MgPSe<sub>3</sub>, S substitutional on Se in a sheet, 1 out of 24 / rev-vdW-DF2 / electron affinity: 4.0 eV
Cs<sub>2</sub>HfCl<sub>4</sub>Br<sub>2</sub>(110) surface (C2/m, monoclinic), 12.7 Å thick film / GGA-PBEsol / electron affinity: 2.3 eV
ZrS2Br2, Sb substituting for S (site 1 of 2) in a sheet, 8.33% Sb / WC (remark: doubtful) / electron affinity: 5.1 eV
Cu<sub>2</sub>ZrSSeTe(001) surface (C2/m, monoclinic), 21.1 Å thick film / GGA-PBEsol / electron affinity: 4.1 eV
CdAlSbSe(11-20) surface (R3m, rhombohedral), 10.8 Å thick film / HSE / electron affinity: 3.7 eV
Ag2InGaTe4 (I-42m), (100) surface, 15.7 Å film / GGA-PBEsol / electron affinity: 4.1 eV
InAl<sub>2</sub>As<sub>2</sub>Sb(100) surface (I-4m2, tetragonal), 4.2 Å thick film / r²SCAN / electron affinity: 3.5 eV
BaAgSF(100) surface (P4/nmm, tetragonal), 8.4 Å thick film / HSE / electron affinity: 2.1 eV
AcGaF<sub>6</sub>(11-20) surface (R-3m, rhombohedral), 7.1 Å thick film / GAM / electron affinity: 2.8 eV
Pb<sub>3</sub>SnSe<sub>4</sub>(100) surface (I4/mmm, tetragonal), 12.1 Å thick film / BEEF-vdW / electron affinity: 3.5 eV
ZrSnS<sub>3</sub>Se (Pmn2<sub>1</sub>, orthorhombic), atomically thin sheet, 5-layer-thick film / r²SCAN+D3(BJ)-ATM (remark: doubtful) / electron affinity: 6.2 eV
Pb<sub>6</sub>S<sub>5</sub>Te(100) surface (C2/m, monoclinic), 10.4 Å thick film / r²SCAN / electron affinity: 3.2 eV